## Sr2PdAuAs2 in P-6m2
PBEsol with spin–orbit coupling results
phonon energy below which half of the resistivity at 77 K lies: 10 meV

## AgCu2Pd3 in #123
DFT (r2SCAN) results
phonon energy below which half of the resistivity at 77 K lies: 10 meV

## Al2Mg in #141
DFT (r2SCAN) results
phonon energy below which half of the resistivity at 77 K lies: 19 meV

## D019 InTi3 in #194
DFT (r2SCAN) results
phonon energy below which half of the resistivity at 77 K lies: 17 meV

## B19 IrW
DFT (r2SCAN) results
phonon energy below which half of the resistivity at 77 K lies: 17 meV

## Zr4C2SbSe in P-6m2
PBEsol with spin–orbit coupling results
phonon energy below which half of the resistivity at 77 K lies: 12 meV

## V3Ta2Si in #194
PBEsol with spin–orbit coupling results
phonon energy below which half of the resistivity at 77 K lies: 15 meV

## divanadium carbide in #164
DFT (r2SCAN) results
phonon energy below which half of the resistivity at 77 K lies: 22 meV

## IrRhTa6 in #200
DFT (r2SCAN) results
phonon energy below which half of the resistivity at 77 K lies: 15 meV

## Rh3PrB2 in #191
DFT (r2SCAN) results
phonon energy below which half of the resistivity at 77 K lies: 10 meV

## D022 Pd3Ta
PBEsol with spin–orbit coupling results
phonon energy below which half of the resistivity at 77 K lies: 15 meV

## B2 RuHf
DFT (r2SCAN) results
phonon energy below which half of the resistivity at 77 K lies: 17 meV